First-principles data

When a-In–As–Se (7 at.% In, 31 at.% As and 62 at.% Se) is calculated with r2SCAN with HSE06's shift (remark: a learned potential made the glass; this method failed a lab check: Tauc gap, between like materials), the calculated Tauc gap is 1.49 eV.
When a-Ge–Si–S (30 at.% Ge, 34 at.% Si and 36 at.% S) is calculated with r2SCAN with HSE06's shift (remark: a learned potential made the glass; this method failed a lab check: Tauc gap, between like materials), the calculated Tauc gap is 1.25 eV.
When a-TaTiHfOx (Ta:Ti:Hf = 51:25:24) is calculated with r2SCAN with HSE06's shift (remark: a learned potential made the glass), the calculated Tauc gap is 4.26 eV and the n (λ = 633 nm) is 2.179.
We ran r2SCAN with HSE06's shift on amorphous Nb40Ta30Ti23Si7 oxide (remark: a learned potential made the glass) and found that its calculated Tauc gap is 4.23 eV and its n (λ = 633 nm) is 2.138.